Computed values

In the lab, Ca3N2 (Ia-3) shows a density of 2.63 g/cm³ (288 to 298 K). With r2SCAN, we obtain for Ca₃N₂ (No. 206) (no spin) a density of 2.66 g/cm³ and a cohesive energy of 4.12 eV/atom.
In the lab, CaSiO3 (wollastonite, P-1) shows a density of 2.8 g/cm³ (specific gravity of mineral). Calculations on CaSiO₃ (No. 14) with r2SCAN yield a density of 3.15 g/cm³, an energy above competing phases of 30 meV/atom and a cohesive energy of 6.30 eV/atom.
Calculations on Pd5PbAs (P4/mmm) with PBEsol yield a density of 11.81 g/cm³, an energy above competing phases of -13 meV/atom and a states at Fermi level of 0.40 per eV per atom.
With diffusion Monte Carlo on cohesion (with LDA's fixed nodes, against r²SCAN), we obtain for Cs₂Ba₂O₃ (No. 166) a correction by diffusion Monte Carlo to the cohesive energy of -0.06 eV per atom.
With r²SCAN+U, we obtain for Cu2CoO4 (Fd-3m) a bulk modulus of 184 GPa.
Calculations on Ruddlesden–Popper Sr₃V₂O₇ with r²SCAN+U yield a swelling on filling with Li of 17.9 %, a mean voltage on filling with Li of 0.46 V, an energy above rivals once filled with Li of 103 meV per atom, a Li atoms taken up per formula unit of 2 and a mean binding energy of Li in the voids of 0.46 eV.
Calculations on MgMnTe₂ (No. 115) with r²SCAN+rVV10 yield a bulk modulus of 40 GPa.
Calculations on C₄HN₅ (No. 14) with r²SCAN+D4 (remark: without LO-TO splitting) yield a highest zone-center phonon of 3421 cm⁻¹.